First-principles data

1. tetragonal BaTiO₃, cadmium-for-titanium substitution: r2SCAN (remark: the perfect host is probably unstable at 0 K) r_min(Cd–O), charge state q = 0 2.15 angstrom, cadmium displacement from the lattice site in the 0 charge state 0.10 angstrom